Relaxed structures from a DFT study of these cases:
- an O vacancy with added N near the interface of amorphous La2O3 on amorphous SiO2
- an O vacancy near the interface of amorphous La2O3 on amorphous SiO2

They can include metastable forms and reference structures, such as a clean host or a free molecule. Learned potentials proposed many of the starting structures, and made any amorphous part.

A periodic cell (La36NO123Si35, charge +3), relaxed in r2SCAN:
195
Lattice="11 0 0 0 11 0 0 0 26.0342" pbc="T T T"
La 4.945 10.517 0.004
La 1.375 0.916 0.34
O 4.76 5.825 0.288
O 0.958 8.214 0.34
O 5.845 8.185 0.284
O 7.479 10.907 0.65
La 8.781 3.03 0.746
O 2.792 3.442 0.705
O 10.037 0.479 0.831
La 10.32 6.484 0.829
O 0.208 3.4 0.913
O 3.024 10.488 1.012
La 2.804 7.076 1.341
O 6.044 3.226 1.516
O 8.734 4.976 2.212
La 7.318 9.016 2.406
O 5.378 10.659 2.432
O 0.931 6.113 2.521
O 9.525 8.249 2.488
La 6.294 5.322 2.65
O 1.419 1.183 2.921
O 8.657 2.117 2.906
La 2.243 3.958 3.08
O 3.958 5.598 3.212
La 10.195 0.166 3.278
La 6.482 1.554 3.324
O 2.76 8.304 3.308
La 3.093 10.559 3.349
O 6.336 7.519 3.956
La 0.121 7.572 4.188
La 9.365 4.016 4.3
O 8.067 10.31 4.327
O 6.862 3.986 4.428
O 3.421 2.843 4.784
O 0.483 9.845 4.78
O 10.275 1.784 5.021
O 0.775 4.232 4.979
La 4.051 7.261 4.973
La 1.485 1.816 5.629
O 9.259 6.513 5.637
O 6.234 1.339 5.664
O 3.098 10.771 5.777
La 7.564 8.36 5.945
La 5.275 3.559 6.137
O 1.715 7.422 6.051
La 8.6 0.912 6.377
O 4.024 5.549 6.722
O 5.327 8.34 6.743
La 1.69 5.252 6.923
La 1.46 9.586 6.952
La 5.028 10.845 7.167
O 8.827 3.051 7.48
O 7.407 10.391 7.632
O 10.489 10.709 7.637
O 1.589 2.831 7.745
La 8.809 5.598 7.827
O 6.494 4.824 8.034
O 5.086 2.086 8.182
O 7.929 7.662 8.282
O 0.045 5.331 8.59
La 5.265 6.677 8.599
O 3.029 10.74 8.704
La 7.106 2.817 9.198
La 10.585 2.849 9.21
O 2.697 7.007 9.163
La 9.104 9.715 9.21
La 3.119 2.162 9.412
O 8.949 1.243 9.994
O 8.759 4.373 10.149
N 3.428 6.705 10.346
La 0.921 6.064 10.594
O 0.111 8.586 10.619
O 1.174 3.653 10.707
La 2.325 9.824 10.819
O 3.932 7.973 10.933
O 6.27 6.506 11.114
O 2.311 1.04 11.199
O 4.094 3.608 11.364
O 6.511 2.321 11.488
O 8.35 9.771 11.478
La 6.294 8.701 11.83
La 8.029 5.264 12.124
La 8.511 1.111 12.238
O 4.804 10.497 12.25
Si 5.319 3.055 12.292
La 4.284 5.978 12.615
La 1.903 2.683 12.687
O 10.511 6.244 12.708
La 10.126 8.74 12.802
O 10.983 1.43 13.041
O 1.883 5.223 13.042
O 5.893 4.359 13.067
O 1.449 9.535 13.09
O 4.563 2 13.305
O 8.798 3.3 13.28
O 8.067 7.558 13.364
Si 4.693 0.383 13.582
Si 0.524 5.64 13.837
O 5.606 7.611 13.895
O 9.457 10.683 14.049
O 3.296 0.101 14.354
O 6.052 0.212 14.501
Si 10.588 0.753 14.478
Si 2.022 10.102 14.487
O 10.842 4.361 14.581
Si 7.05 7.682 14.644
Si 9.471 3.443 14.738
O 0.896 6.799 14.938
O 0.861 0.019 15.199
O 9.96 2.01 15.336
O 2.533 8.818 15.34
O 3.495 6.253 15.352
O 7.294 9.101 15.386
O 8.348 4.122 15.698
O 7.393 6.548 15.731
Si 2.233 7.288 15.732
Si 6.661 10.506 15.857
O 5.657 4.694 16.138
Si 7.24 5.089 16.393
O 7.777 0.411 16.609
Si 4.24 5.353 16.557
O 3.125 4.243 16.934
O 5.44 10.253 16.88
O 2.099 7.258 17.34
O 0.972 2.871 17.709
O 4.499 6.377 17.786
Si 8.276 1.118 17.983
O 7.576 5.119 17.981
O 9.886 1.307 18.065
O 7.553 2.557 18.17
Si 2.388 3.498 18.173
Si 3.36 7.391 18.373
Si 5.193 9.857 18.426
O 3.92 8.881 18.471
O 3.411 2.341 18.634
Si 10.75 2.515 18.721
O 9.753 3.789 18.903
Si 8.133 3.896 18.89
O 6.521 9.123 19.048
O 4.854 0.197 19.268
O 7.875 0.287 19.299
O 1.992 4.515 19.381
Si 3.784 1.276 19.787
O 2.909 6.923 19.826
Si 7.61 9.876 19.997
O 0.378 2.134 20.174
O 2.453 0.497 20.276
O 9.048 9.167 20.277
O 7.612 4.027 20.417
Si 2.555 5.514 20.517
O 4.425 2.143 21.013
O 3.918 4.818 21.045
Si 1.11 0.981 21.05
O 0.38 8.191 21.218
O 0.052 10.781 21.169
Si 10.285 9.379 21.327
O 6.835 10.129 21.398
O 1.551 5.91 21.742
Si 4.431 3.527 21.838
Si 7.47 3.809 21.998
Si 1.391 7.46 22.253
O 2.93 8.049 22.288
O 5.897 3.829 22.43
O 1.636 1.549 22.485
O 8.052 2.366 22.499
O 8.16 5.02 22.814
O 9.616 9.378 22.797
Si 6.359 10.047 22.902
O 3.499 3.374 23.169
O 4.818 9.633 23.19
Si 3.911 8.319 23.519
O 6.455 0.5 23.631
Si 2.463 2.211 23.7
O 7.226 8.964 23.736
O 0.869 7.757 23.763
Si 7.614 1.637 23.884
O 4.894 7.113 23.965
Si 8.809 8.694 23.98
O 9.068 7.117 24.137
Si 8.359 5.657 24.278
O 8.874 0.878 24.59
O 1.344 2.99 24.627
O 3.377 1.356 24.737
O 0.975 10.339 24.733
O 7.038 2.687 24.946
O 3.065 8.665 24.88
Si 1.36 8.824 24.937
O 6.929 5.928 25.05
O 9.271 4.842 25.291
Si 5.633 6.858 25.41
O 9.194 9.334 25.421
La 4.924 3.552 25.573
O 1.421 5.537 25.828
Si 8.896 10.871 25.903
Si 1.401 3.959 25.987

A periodic cell (La36NO123Si35, charge +4, net moment 1 μB), relaxed in r2SCAN:
195
Lattice="11 0 0 0 11 0 0 0 26.0342" pbc="T T T"
Si 1.256 3.945 0.022
O 4.712 5.862 0.322
O 5.955 8.169 0.273
La 1.391 0.85 0.393
O 0.995 8.162 0.44
La 8.785 2.971 0.638
O 7.453 10.924 0.639
O 2.729 3.619 0.694
La 10.193 6.547 0.695
O 10.026 0.462 0.801
O 0.139 3.316 1.031
O 3.099 10.519 1.077
La 2.673 6.745 1.469
O 5.524 3.178 1.726
O 8.691 5.07 1.995
La 7.256 9.02 2.337
O 0.603 6.022 2.538
O 5.444 10.551 2.478
O 8.696 2.17 2.773
La 6.412 5.285 2.835
O 9.543 8.65 2.792
O 1.596 1.155 2.946
La 3.142 3.381 3.022
La 10.133 0.142 3.253
O 2.628 8.16 3.312
La 6.493 1.534 3.402
O 4.036 5.516 3.391
La 3.21 10.454 3.424
La 10.273 4.043 3.643
O 6.407 7.527 3.953
La 0.289 7.682 4.139
O 8.034 10.625 4.327
O 4.125 1.947 4.58
O 6.731 3.895 4.566
O 1.533 3.723 4.691
O 0.651 10.091 4.906
O 10.338 1.886 4.986
La 4.084 7.35 5.106
O 10.277 5.664 5.344
La 1.484 1.567 5.586
O 6.03 1.223 5.777
La 7.64 8.683 5.846
O 3.474 9.911 5.871
O 1.765 7.44 6.082
La 8.579 1.175 6.335
La 5.316 3.606 6.33
La 1.564 5.136 6.611
O 3.954 5.547 6.815
O 5.624 8.185 6.865
La 1.503 9.532 7.007
La 8.966 5.556 7.344
O 1.826 2.828 7.532
O 9.067 7.928 7.47
O 7.572 10.402 7.492
O 8.796 3.101 7.619
La 5.068 10.571 7.561
O 10.6 0.298 7.694
O 6.624 5.049 7.952
O 10.98 5.04 8.319
O 5.301 2.227 8.367
O 2.897 10.908 8.586
La 5.184 6.762 8.678
La 10.736 2.516 8.925
La 9.309 9.754 9.072
La 3.21 2.357 9.388
La 7.227 3.196 9.394
O 2.573 6.93 9.402
O 4.977 9.063 9.696
O 8.935 1.503 10.049
O 8.875 4.956 10.349
La 0.183 5.789 10.5
O 10.803 8.308 10.452
O 1.105 3.518 10.587
N 2.812 6.992 10.632
La 2.888 9.939 10.773
O 5.928 6.532 11.096
O 2.572 1.091 11.153
O 8.391 9.831 11.276
O 4.053 3.728 11.435
O 6.506 2.506 11.586
La 6.322 8.815 11.646
La 8.472 1.15 12.218
O 4.797 10.504 12.336
Si 5.255 3.144 12.378
La 7.898 5.377 12.365
La 1.836 2.666 12.625
La 10.159 8.748 12.647
La 4.157 6.022 12.781
O 10.374 6.212 12.835
O 1.565 9.53 12.899
O 10.954 1.362 12.981
O 1.768 5.143 13.067
O 5.761 4.432 13.23
O 4.52 2.026 13.327
O 8.804 3.35 13.266
O 8.025 7.701 13.31
Si 4.654 0.423 13.655
O 5.559 7.637 13.83
Si 0.45 5.6 13.903
O 9.367 10.641 13.948
O 3.227 0.131 14.361
Si 10.522 0.674 14.406
Si 2.004 10.055 14.366
O 5.992 0.254 14.582
Si 6.993 7.735 14.592
O 10.797 4.33 14.688
Si 9.435 3.404 14.753
O 0.864 6.768 14.975
O 0.768 10.862 15.081
O 2.529 8.772 15.214
O 9.905 1.93 15.273
O 3.461 6.24 15.391
O 7.374 6.474 15.546
O 7.178 9.083 15.457
O 8.275 4.044 15.703
Si 2.197 7.291 15.738
Si 6.593 10.513 15.921
O 5.611 4.706 16.192
Si 7.206 5.082 16.362
Si 4.197 5.356 16.619
O 7.741 0.389 16.653
O 5.369 10.301 16.949
O 3.078 4.255 16.998
O 2.067 7.34 17.342
O 0.91 2.891 17.751
O 4.44 6.4 17.832
O 7.565 5.15 17.948
Si 8.23 1.133 18.009
O 9.837 1.336 18.077
O 7.495 2.57 18.168
Si 2.33 3.499 18.221
Si 3.302 7.422 18.41
Si 5.143 9.884 18.493
O 3.88 8.9 18.553
O 3.347 2.333 18.678
Si 10.688 2.535 18.763
Si 8.063 3.915 18.887
O 9.681 3.8 18.962
O 6.488 9.15 19.078
O 7.849 0.316 19.342
O 4.806 0.212 19.359
O 1.931 4.502 19.439
Si 3.715 1.285 19.846
O 2.803 6.933 19.843
Si 7.584 9.896 20.021
O 0.31 2.142 20.216
O 2.387 0.503 20.337
O 9.013 9.175 20.315
O 7.478 4.026 20.401
Si 2.478 5.528 20.553
Si 1.043 0.997 21.098
O 4.321 2.17 21.08
O 3.852 4.859 21.098
O 10.99 10.795 21.232
O 0.342 8.201 21.295
Si 10.243 9.384 21.372
O 6.807 10.145 21.424
O 1.478 5.904 21.788
Si 4.332 3.559 21.892
Si 7.365 3.819 21.985
Si 1.341 7.446 22.32
O 2.889 8.01 22.344
O 1.557 1.571 22.541
O 7.956 2.39 22.527
O 5.807 3.835 22.486
O 8.073 5.044 22.766
O 9.573 9.367 22.844
Si 6.301 10.051 22.91
O 3.391 3.423 23.23
O 4.767 9.621 23.203
O 6.368 0.503 23.647
Si 3.892 8.289 23.55
Si 2.372 2.238 23.756
O 0.845 7.722 23.849
O 7.172 8.99 23.768
Si 7.53 1.63 23.894
O 4.905 7.105 23.985
Si 8.744 8.684 24.003
Si 8.292 5.617 24.247
O 8.97 7.103 24.177
O 8.809 0.866 24.578
O 1.231 2.953 24.718
O 3.314 1.402 24.791
O 0.981 10.279 24.826
O 3.079 8.627 24.934
O 6.952 2.642 25.005
Si 1.384 8.767 25.027
O 6.871 5.825 25.064
O 9.266 4.792 25.194
Si 5.631 6.843 25.439
O 9.15 9.298 25.461
La 4.869 3.604 25.556
O 1.163 5.513 25.84
Si 8.868 10.86 25.894
La 4.944 10.498 26.02

A periodic cell (La36NO123Si35, charge +4, net moment 1 μB), relaxed in r2SCAN:
195
Lattice="11 0 0 0 11 0 0 0 26.0342" pbc="T T T"
La 1.41 0.879 0.349
O 4.748 5.865 0.302
O 0.951 8.23 0.31
O 5.847 8.213 0.266
O 7.502 10.95 0.599
La 8.808 3.036 0.699
O 2.83 3.39 0.718
O 10.056 0.514 0.796
La 10.387 6.467 0.807
O 0.238 3.443 0.958
O 3.065 10.415 0.998
La 2.832 7.23 1.34
O 6.096 3.296 1.5
O 8.77 5.046 2.18
La 7.346 9.069 2.336
O 5.436 10.717 2.349
O 0.972 6.186 2.523
La 6.335 5.368 2.647
O 9.591 8.436 2.585
O 1.434 1.052 2.95
O 8.71 2.156 2.865
La 2.335 4.097 3.044
O 3.995 5.723 3.202
La 10.192 0.132 3.251
La 6.535 1.594 3.271
La 3.251 10.632 3.309
O 2.706 8.418 3.36
O 6.37 7.588 3.929
La 9.45 4.064 4.207
La 0.15 7.608 4.238
O 8.003 10.46 4.212
O 6.936 4.012 4.431
O 3.514 2.873 4.679
O 10.312 1.861 4.991
O 0.875 4.286 4.963
La 4.079 7.361 4.975
O 0.144 9.844 5.084
La 1.545 1.871 5.52
O 6.217 1.356 5.638
O 9.308 6.523 5.601
O 3.08 10.777 5.776
La 7.644 8.381 5.866
La 5.332 3.568 6.118
O 1.764 7.502 6.141
La 8.583 0.97 6.247
O 4.156 5.633 6.681
O 5.391 8.411 6.709
La 1.812 5.264 6.92
La 1.44 9.694 6.991
La 5.073 10.851 7.143
O 8.858 3.005 7.549
O 7.559 10.352 7.496
O 1.819 2.815 7.674
La 8.901 5.559 7.771
O 10.642 0.203 7.906
O 6.581 4.807 7.993
O 5.228 2.068 8.238
O 7.81 7.551 8.196
O 0.109 5.186 8.463
La 5.492 6.719 8.489
O 3.122 10.715 8.724
La 10.698 2.471 8.95
La 9.154 9.894 9.241
La 7.177 2.904 9.266
O 2.914 6.457 9.337
La 3.225 2.138 9.427
O 8.901 1.265 10.067
O 8.922 4.643 10.245
O 0.02 8.844 10.526
La 0.56 5.6 10.632
N 2.93 6.893 10.585
O 1.095 3.433 10.673
O 3.855 7.893 10.79
La 2.265 9.829 10.822
O 6.13 6.46 11.122
O 2.371 1.003 11.209
O 4.042 3.631 11.425
O 8.29 9.782 11.443
O 6.529 2.461 11.541
La 6.28 8.67 11.812
La 7.956 5.263 12.2
O 4.816 10.457 12.244
La 8.462 1.111 12.312
Si 5.277 3.089 12.346
La 1.891 2.568 12.726
La 4.198 5.975 12.747
La 10.108 8.732 12.741
O 10.425 6.197 12.785
O 10.953 1.345 13.045
O 1.773 5.093 13.051
O 1.432 9.481 13.086
O 5.788 4.382 13.181
O 4.562 1.958 13.3
O 8.796 3.292 13.3
O 8.007 7.61 13.329
Si 4.689 0.342 13.578
Si 0.464 5.585 13.895
O 5.565 7.614 13.899
O 9.431 10.606 14.058
O 3.269 0.071 14.317
O 6.045 0.169 14.498
Si 10.56 0.68 14.491
Si 2.009 10.054 14.483
Si 7.018 7.678 14.644
O 10.786 4.339 14.687
Si 9.436 3.397 14.779
O 0.894 6.766 14.943
O 0.846 10.961 15.201
O 9.921 1.941 15.328
O 2.543 8.778 15.327
O 3.475 6.218 15.359
O 7.252 9.06 15.448
O 7.394 6.47 15.635
O 8.285 4.028 15.729
Si 2.217 7.261 15.748
Si 6.63 10.486 15.883
O 5.629 4.669 16.164
Si 7.214 5.054 16.391
O 7.739 0.405 16.626
Si 4.216 5.325 16.585
O 3.093 4.225 16.948
O 5.387 10.262 16.883
O 2.081 7.246 17.35
O 0.949 2.848 17.718
O 4.478 6.367 17.794
Si 8.241 1.123 18
O 7.569 5.132 17.971
O 9.852 1.308 18.07
O 7.522 2.564 18.192
Si 2.36 3.475 18.189
Si 3.341 7.38 18.389
Si 5.167 9.851 18.433
O 3.9 8.869 18.486
O 3.395 2.33 18.651
Si 10.723 2.508 18.733
O 9.732 3.789 18.908
Si 8.114 3.909 18.893
O 6.514 9.118 19.015
O 4.836 0.183 19.289
O 7.845 0.29 19.314
O 1.96 4.497 19.391
Si 3.77 1.267 19.806
O 2.886 6.903 19.834
Si 7.603 9.858 19.976
O 0.353 2.13 20.185
O 9.049 9.162 20.243
O 2.437 0.495 20.295
O 7.587 4.07 20.415
Si 2.528 5.494 20.524
O 4.418 2.132 21.031
Si 1.091 0.982 21.062
O 3.89 4.801 21.054
O 0.38 8.191 21.195
O 0.036 10.78 21.178
Si 10.277 9.372 21.305
O 6.825 10.069 21.382
O 1.528 5.9 21.747
Si 4.419 3.519 21.85
Si 7.453 3.837 21.993
Si 1.383 7.457 22.233
O 2.928 8.035 22.275
O 5.883 3.842 22.439
O 1.617 1.558 22.496
O 8.044 2.392 22.474
O 8.14 5.042 22.82
O 9.597 9.356 22.77
Si 6.361 10.035 22.886
O 3.499 3.363 23.193
O 4.817 9.629 23.191
Si 3.912 8.306 23.501
O 6.464 0.499 23.591
Si 2.459 2.198 23.711
O 0.854 7.762 23.741
Si 7.616 1.645 23.85
O 7.221 8.973 23.754
O 4.905 7.11 23.956
Si 8.807 8.7 23.977
O 9.06 7.127 24.167
Si 8.355 5.666 24.285
O 8.893 0.9 24.543
O 3.377 1.323 24.733
O 1.352 2.973 24.662
O 0.988 10.352 24.713
O 7.034 2.676 24.93
O 3.059 8.652 24.858
Si 1.357 8.831 24.901
O 6.926 5.919 25.075
O 9.293 4.849 25.277
Si 5.634 6.873 25.409
O 9.215 9.357 25.406
La 4.95 3.605 25.555
O 1.497 5.53 25.869
Si 8.922 10.902 25.86
Si 1.444 3.947 26.014
La 4.968 10.547 25.952

A periodic cell (La36NO123Si35, charge +2, net moment 1 μB), relaxed in r2SCAN:
195
Lattice="11 0 0 0 11 0 0 0 26.0342" pbc="T T T"
La 4.951 10.514 0.025
O 4.753 5.824 0.275
O 0.962 8.206 0.343
O 5.845 8.182 0.264
La 1.391 0.907 0.351
O 7.48 10.91 0.614
O 2.795 3.416 0.697
O 10.037 0.49 0.808
La 8.773 3.029 0.756
La 10.329 6.466 0.845
O 0.206 3.401 0.91
O 3.026 10.459 1.019
La 2.811 7.078 1.357
O 6.06 3.226 1.513
O 8.742 4.985 2.19
La 7.349 9.019 2.381
O 5.382 10.668 2.417
O 0.941 6.099 2.525
O 9.546 8.225 2.485
La 6.314 5.325 2.679
O 1.448 1.174 2.88
O 8.67 2.13 2.903
La 2.306 3.935 3.087
O 3.971 5.611 3.202
La 10.211 0.204 3.271
O 2.727 8.31 3.317
La 6.505 1.537 3.373
La 3.113 10.573 3.373
O 6.351 7.52 3.909
La 0.187 7.605 4.179
O 8.067 10.363 4.223
La 9.426 4.077 4.293
O 6.893 4.002 4.448
O 3.501 2.747 4.717
O 0.476 9.89 4.801
O 10.334 1.821 4.999
O 0.882 4.195 4.983
La 4.063 7.28 4.99
O 9.364 6.356 5.547
La 1.531 1.823 5.647
O 6.28 1.353 5.697
O 3.162 10.696 5.799
La 7.604 8.364 5.912
O 1.731 7.45 6.066
La 5.297 3.551 6.154
La 8.656 0.953 6.36
O 4.024 5.545 6.676
O 5.394 8.32 6.699
La 1.702 5.282 6.941
La 1.453 9.625 6.994
La 5.08 10.785 7.243
O 7.509 10.297 7.408
O 8.844 3.054 7.488
O 1.622 2.855 7.734
O 10.504 10.8 7.676
La 8.84 5.565 7.79
O 6.508 4.848 8.037
O 5.094 2.079 8.185
O 8.105 7.672 8.171
O 0.05 5.308 8.6
La 5.296 6.727 8.639
O 2.94 10.772 8.691
La 7.102 2.837 9.216
La 10.599 2.831 9.207
O 2.717 6.994 9.154
La 9.034 9.71 9.178
La 3.127 2.154 9.417
O 8.914 1.262 9.974
O 8.756 4.373 10.149
N 3.398 6.601 10.337
La 0.929 6.077 10.596
O 0.131 8.577 10.631
O 1.165 3.64 10.716
La 2.348 9.827 10.834
O 6.26 6.544 11.078
O 3.714 7.825 11.137
O 2.327 1.048 11.219
O 4.099 3.593 11.374
O 6.494 2.275 11.493
O 8.37 9.785 11.493
La 6.258 8.764 11.786
La 8.02 5.299 12.103
La 8.514 1.116 12.22
Si 5.322 3.038 12.298
O 4.705 10.459 12.34
La 4.273 5.956 12.637
La 1.901 2.684 12.69
O 10.507 6.249 12.708
La 10.118 8.754 12.785
O 10.974 1.446 13.068
O 5.924 4.342 13.051
O 1.87 5.214 13.074
O 1.418 9.607 13.109
O 4.551 2.007 13.327
O 8.795 3.323 13.265
O 8.066 7.552 13.357
Si 4.643 0.394 13.637
Si 0.506 5.648 13.847
O 5.59 7.561 13.895
O 9.428 10.7 14.056
O 3.246 0.167 14.434
O 6.01 0.237 14.543
Si 10.555 0.767 14.495
Si 1.982 10.144 14.517
O 10.809 4.389 14.612
Si 7.035 7.675 14.619
Si 9.444 3.46 14.729
O 0.875 6.817 14.945
O 0.811 0.033 15.248
O 9.919 2.028 15.346
O 2.503 8.846 15.35
O 3.468 6.277 15.369
O 7.265 9.102 15.359
O 8.308 4.123 15.69
O 7.388 6.566 15.739
Si 2.208 7.316 15.735
Si 6.639 10.494 15.861
O 5.632 4.718 16.139
Si 7.22 5.105 16.384
O 7.759 0.386 16.627
Si 4.218 5.376 16.562
O 3.107 4.26 16.944
O 5.426 10.222 16.893
O 2.078 7.288 17.347
O 0.969 2.859 17.713
O 4.476 6.391 17.8
Si 8.266 1.109 17.985
O 7.56 5.117 17.976
O 9.877 1.298 18.066
O 7.544 2.549 18.168
Si 2.38 3.496 18.174
Si 3.334 7.401 18.384
Si 5.186 9.85 18.442
O 3.906 8.885 18.518
O 3.414 2.345 18.627
Si 10.74 2.508 18.718
O 9.744 3.785 18.889
Si 8.123 3.893 18.877
O 6.518 9.119 19.061
O 4.855 0.202 19.272
O 7.872 0.29 19.311
O 1.975 4.497 19.395
Si 3.783 1.282 19.783
O 2.87 6.915 19.828
Si 7.611 9.875 20.002
O 0.359 2.128 20.176
O 2.448 0.507 20.265
O 9.051 9.165 20.27
O 7.61 4.028 20.407
Si 2.536 5.505 20.524
Si 1.107 0.982 21.049
O 4.421 2.149 21.008
O 3.907 4.821 21.045
O 0.374 8.181 21.22
O 0.059 10.772 21.168
Si 10.285 9.373 21.327
O 6.842 10.125 21.404
Si 4.426 3.53 21.839
O 1.536 5.899 21.752
Si 7.468 3.809 21.989
Si 1.384 7.452 22.26
O 2.923 8.037 22.285
O 5.895 3.837 22.416
O 1.636 1.551 22.479
O 8.043 2.361 22.48
O 8.163 5.015 22.805
O 9.608 9.376 22.79
Si 6.353 10.05 22.905
O 3.497 3.371 23.168
O 4.811 9.627 23.17
Si 3.909 8.314 23.514
O 6.441 0.507 23.619
Si 2.462 2.208 23.703
O 7.222 8.974 23.742
O 0.862 7.752 23.766
Si 7.612 1.635 23.871
O 4.897 7.109 23.949
Si 8.806 8.692 23.979
O 9.057 7.116 24.118
Si 8.358 5.651 24.273
O 8.875 0.862 24.553
O 1.341 2.986 24.624
O 3.375 1.345 24.731
O 0.978 10.332 24.73
O 7.047 2.689 24.931
O 3.065 8.655 24.873
Si 1.361 8.818 24.943
O 6.924 5.92 25.035
O 9.274 4.84 25.281
Si 5.63 6.852 25.399
O 9.203 9.331 25.415
La 4.937 3.546 25.599
O 1.441 5.529 25.828
Si 8.901 10.875 25.881
Si 1.405 3.951 25.99

A periodic cell (La36NO123Si35, charge +2, net moment 1 μB), relaxed in r2SCAN:
195
Lattice="11 0 0 0 11 0 0 0 26.0342" pbc="T T T"
La 4.938 10.489 0.047
La 1.353 0.913 0.329
O 4.732 5.804 0.257
O 5.833 8.159 0.291
O 0.945 8.207 0.357
O 7.452 10.881 0.634
La 8.754 3.021 0.749
O 2.76 3.428 0.673
O 10.011 0.474 0.805
La 10.287 6.475 0.849
O 0.173 3.375 0.881
O 3.007 10.503 1.012
La 2.774 7.02 1.356
O 5.993 3.211 1.513
O 8.702 4.982 2.163
O 5.352 10.628 2.444
O 0.885 6.069 2.534
O 9.521 8.233 2.506
La 7.308 9.003 2.451
La 6.295 5.319 2.661
O 1.376 1.176 2.846
O 8.599 2.081 2.87
La 2.309 3.87 3.077
O 3.952 5.607 3.179
La 10.16 0.182 3.258
La 6.434 1.549 3.343
O 2.669 8.29 3.295
La 3.025 10.576 3.366
O 6.332 7.517 3.973
La 0.17 7.597 4.176
La 9.434 4.069 4.283
O 8.036 10.303 4.346
O 6.859 3.979 4.409
O 3.49 2.65 4.656
O 0.491 9.899 4.732
O 10.252 1.793 4.986
O 0.893 4.07 4.954
La 4.039 7.297 4.952
O 9.508 6.149 5.551
O 6.218 1.358 5.693
La 1.435 1.811 5.676
O 3.12 10.723 5.771
La 7.486 8.469 6.05
La 5.249 3.533 6.073
O 1.726 7.462 6.106
La 8.568 0.967 6.354
O 3.979 5.527 6.5
O 5.322 8.267 6.827
La 1.625 5.261 6.932
La 1.406 9.636 6.966
La 4.919 10.87 7.27
O 8.841 3.051 7.502
O 7.369 10.407 7.609
O 10.509 10.992 7.635
O 1.541 2.874 7.76
La 8.828 5.603 7.811
O 6.452 4.835 7.998
O 8.438 7.836 8.084
O 4.981 2.147 8.196
O 0.01 5.374 8.649
La 4.965 6.484 8.565
O 2.944 10.415 8.573
La 7.083 2.823 9.169
La 10.561 2.813 9.233
O 2.949 5.425 9.164
La 9.202 9.81 9.19
La 3.16 2.878 9.471
O 8.897 1.275 10.04
O 8.68 4.357 10.098
O 4.215 8.326 10.241
La 1.152 6.032 10.534
O 0.204 8.789 10.505
O 1.072 3.719 10.81
La 2.406 10.036 10.789
O 2.441 1.304 11.019
O 6.212 6.419 11.112
N 3.682 7.708 11.322
O 8.329 9.753 11.431
O 6.463 2.4 11.472
O 4.085 3.771 11.624
La 6.226 8.633 11.767
La 8.045 5.258 12.077
La 8.416 1.069 12.244
O 4.824 10.527 12.253
Si 5.359 3.112 12.409
O 10.614 6.288 12.646
La 1.904 2.674 12.719
La 10.181 8.761 12.672
La 4.323 5.973 12.912
O 10.984 1.392 12.974
O 1.926 5.176 13.143
O 1.457 9.608 13.077
O 8.787 3.275 13.242
O 6.014 4.355 13.211
O 8.136 7.551 13.334
O 4.631 2.003 13.383
Si 4.731 0.379 13.604
Si 0.533 5.654 13.83
O 5.687 7.639 13.966
O 9.472 10.655 14.021
O 3.328 0.102 14.37
Si 10.59 0.744 14.423
O 6.096 0.163 14.506
Si 2.025 10.133 14.482
O 10.773 4.41 14.563
Si 7.163 7.691 14.636
Si 9.445 3.435 14.7
O 0.891 6.796 14.966
O 0.879 0.076 15.185
O 9.969 2.007 15.28
O 3.495 6.313 15.422
O 2.495 8.847 15.359
O 7.408 9.087 15.426
O 8.31 4.057 15.692
O 7.495 6.533 15.712
Si 2.199 7.324 15.767
Si 6.707 10.466 15.862
O 5.655 4.767 16.157
Si 7.264 5.091 16.377
O 7.78 0.412 16.623
Si 4.242 5.399 16.615
O 5.469 10.191 16.867
O 3.131 4.276 16.961
O 2.076 7.299 17.377
O 0.967 2.897 17.701
O 4.482 6.406 17.855
Si 8.282 1.117 17.991
O 7.593 5.114 17.97
O 9.891 1.315 18.05
O 7.551 2.55 18.187
Si 2.378 3.517 18.181
Si 3.333 7.424 18.414
Si 5.2 9.857 18.423
O 3.907 8.909 18.51
O 3.395 2.35 18.629
Si 10.752 2.518 18.715
O 9.752 3.785 18.92
Si 8.132 3.894 18.892
O 6.519 9.123 19.063
O 4.87 0.225 19.226
O 7.897 0.281 19.308
O 1.974 4.525 19.393
Si 3.789 1.282 19.771
O 2.865 6.943 19.857
Si 7.61 9.876 20.01
O 0.392 2.115 20.156
O 2.47 0.485 20.264
O 9.04 9.152 20.287
O 7.597 4.032 20.413
Si 2.539 5.519 20.534
Si 1.12 0.962 21.036
O 4.428 2.151 20.993
O 3.916 4.827 21.03
O 0.065 10.757 21.144
O 0.359 8.165 21.237
Si 10.28 9.367 21.335
O 6.827 10.141 21.402
Si 4.42 3.532 21.828
O 1.54 5.892 21.766
Si 7.457 3.804 21.995
Si 1.373 7.443 22.279
O 2.907 8.04 22.3
O 5.884 3.831 22.422
O 1.631 1.535 22.469
O 8.031 2.356 22.485
O 8.151 5.011 22.804
O 9.606 9.394 22.799
Si 6.334 10.057 22.903
O 3.471 3.378 23.14
O 4.795 9.629 23.17
Si 3.896 8.316 23.525
O 6.412 0.514 23.618
Si 2.444 2.214 23.688
O 7.211 8.984 23.735
O 0.851 7.736 23.784
Si 7.591 1.631 23.875
O 4.891 7.116 23.954
Si 8.793 8.695 23.974
O 9.043 7.117 24.092
Si 8.348 5.654 24.269
O 8.839 0.844 24.564
O 1.316 2.997 24.594
O 3.361 1.366 24.721
O 0.964 10.319 24.721
O 7.032 2.69 24.933
O 3.055 8.65 24.889
O 6.919 5.924 25.037
Si 1.348 8.81 24.956
O 9.266 4.845 25.275
Si 5.617 6.843 25.405
O 9.182 9.315 25.419
La 4.902 3.527 25.58
O 1.386 5.53 25.823
Si 8.868 10.854 25.893
Si 1.365 3.951 25.969
